According to G0W0@ωB97X-D3(BJ)//ωB97X-D3(BJ), gaseous GaMe(iBu) (name: isobutyl(methyl)gallium) (remark: not checked against measurements) has a vertical ionization energy from occupied level 7 (counted from the HOMO, degenerate levels as one) of 13.0 eV, a vertical ionization energy from occupied level 8 (counted from the HOMO, degenerate levels as one) of 13.7 eV, a vertical ionization energy from occupied level 9 (counted from the HOMO, degenerate levels as one) of 14.9 eV, a vertical ionization energy from occupied level 10 (counted from the HOMO, degenerate levels as one) of 15.8 eV, a vertical ionization energy from occupied level 11 (counted from the HOMO, degenerate levels as one) of 18.5 eV and a vertical ionization energy from occupied level 12 (counted from the HOMO, degenerate levels as one) of 21.5 eV.
According to r²SCAN+rVV10, the reaction CoCp(CO)2 → Co(C5H5)(CO)* + CO* (dissociative adsorption) on unpassivated Ta(110) surface (cell cross-section 1.23 nm² parallel to the surface) (remark: a structure isn't fully relaxed) has a R(Co-C) in the transition-state geometry, bond broken of 2.87 Å and a lower bound on the imaginary frequency of the transition state of 25 cm^-1.
At the PBEsol on HSE06 geometries level, Al on Ge's site next to Ga on Ge's site in rutile GeO2 in P42/mnm (charge 0, spin 1, about Cs symmetry, nucleus: O with 2 Ge at 1.97 to 2.01 Å and 1 Ga at 2.06 Å, 3.0 Å from the atom with the most spin) (remark: not a gapped ground state in this method) shows a ¹⁷O Fermi contact term of -8.12 MHz, a ¹⁷O dipolar hyperfine coupling T (A∥ = a_iso + 2T) of -30.2 MHz, an e²qQ/h for ¹⁷O of -1.50 MHz and a net spin within the atom's Voronoi cell of 0.407 electrons.
According to r²SCAN, diffusion of interstitial Zn in wurtzite beryllium oxide (path: the lowest for long-range travel within one plane, charge 0) (remark: not checked against measurements) has a migration barrier of 1.34 eV.
According to r²SCAN ΔSCF, Hg at the Ga position (Hg(Ga)) in 3C-gallium phosphide (charge -1, atom: Ga with 4 P at 2.32 to 2.37 Å, 3.9 Å from the defect) (remark: such values missed their lab check, which had only other elements; one k-point can split like atoms by about 0.3 eV) has a Ga 2p BE shift vs. pristine crystal of -0.35 eV, an initial-state contribution to the Ga 2p core-level shift relative to the perfect crystal of -0.34 eV and a final-state contribution to the Ga 2p core-level shift relative to the perfect crystal of -0.01 eV.
According to r²SCAN+rVV10, a bilayer of boron phosphide on MoSSe (Se-Mo-S from the bottom) in AbA Ac stacking (stacking listed bottom to top, anions in uppercase, layers strained to a common in-plane lattice constant) (remark: not checked against measurements) has an energy relative to AbA Ba stacking of 26.95 meV per unit cell, a vdW gap d_vdW (atomic plane to atomic plane) of 3.744 Å and an electrostatic potential difference (vacuum above minus vacuum below) of -611.6 mV.
According to PBEsol on HSE06 geometries, the Li–Ga complex (Li(Al)–Ga(Al)) in w-aluminum nitride (charge 0, spin 1, about Cs symmetry, nucleus: Ga with 4 N at 1.92 to 1.95 Å, part of the defect, 3.17 Å from the atom with the most spin) has a ⁶⁹Ga quadrupole coupling constant of 11.7 MHz and a net spin within the atom's Voronoi cell of 0.000 electrons.
At the r²SCAN level, an O atom (bonded to 2 In and 2 Zn; 3.52 Å from the defect) at interstitial H (charge +1; as a hydroxyl; nearest metals Zn at 2.3 Å, Zn at 2.3 Å, Zn at 2.6 Å, In at 2.6 Å and In at 2.8 Å) in amorphous In-Zn oxide (In:Zn = 1:1) (remark: such values missed their lab check; a learned potential made the glass; the sign means little, as η is near 1) shows a NQCC C_Q for ¹⁷O of -1.78 MHz and a quadrupole asymmetry parameter η of 0.95.
According to PBEsol ΔSCF on HSE06 geometries, a Si atom (bonded to 2 N at 1.78 to 1.82 Å and 2 C at 1.92 to 1.95 Å; 2.5 Å from the defect's centre; 1.3 Å into the 4H-SiC from the interface at the C face (000-1) of 4H-SiC) at an O vacancy (charge 0; 0.6 Å into the amorphous SiO2 from the interface at the C face (000-1) of 4H-SiC) in a stack of nitrided SiO₂ on the (0001) and (000-1) faces of 4H-SiC (remark: atoms' shifts narrowly missed their lab check; one small model of the interface; a lower structure may be missing; the frozen core made Si's shifts 12% too large in test molecules) has a Si 2p binding energy shift with respect to the same atom without the defect of 0.32 eV, a Si 2p chemical shift due to initial-state effects, relative to the same atom in the defect-free system of 0.33 eV and a final-state contribution to the Si 2p core-level shift relative to the same atom without the defect of -0.01 eV.
According to RPBE on rescaled r²SCAN geometries, N trapped at a vacancy of Nb in NbAl3 in I4/mmm (N next to 5 Al) (remark: not checked against measurements) has a binding energy of interstitial nitrogen to the vacancy excluding ZPE (positive for attraction) of 1.24 eV and a N–vacancy binding energy (relative to interstitial N, positive for attraction, with r2SCAN ZPE correction) of 1.25 eV.
At the r²SCAN level, a Ga atom (bonded to 4 O and 1 H; to 5 O without the defect; 1.75 Å from the defect) at an O vacancy holding two H (charge +2; as one H on metal and a hydroxyl; the missing O was bonded to 2 Ga and 1 Zn; nearest metals Ga at 1.8 Å, Ga at 1.9 Å, Zn at 3.2 Å, Ga at 3.4 Å and Ga at 3.5 Å) in amorphous GaZnO_x (Ga/Zn = 2/1) (remark: not checked against measurements; a learned potential made the glass; without the cell's charged background, about 0.2 eV higher per unit of positive charge; with the core hole its sign may differ) shows an initial-state gallium 1s core-electron binding energy minus its mean value in the film without defects of 0.79 eV and an initial-state Ga 1s core-level shift (CLS) from the same atom's binding energy in the pristine structure of 0.74 eV.
According to harmonic transition-state theory on r²SCAN+rVV10//rev-vdW-DF2, the transformation of surface-bound Hf(NH)Cl₄ into surface-bound Hf(HCl)NCl₃ on the hafnium/nitrogen-terminated (100) face of HfN (remark: the same calculation in rev-vdW-DF2 missed its lab check on barriers; a lower path, on which other bonds change too, may exist; only an estimate, as no saddle converged) has a log₁₀ of the forward rate constant kf (s⁻¹) at 200 °C of -27.0, a log₁₀ of the forward rate constant kf (s⁻¹) at 300 °C of -19.7, a log₁₀ of the forward rate constant kf (s⁻¹) at 400 °C of -14.5 and a log10 kr (s⁻¹) for the reverse reaction at 300 °C of 0.5.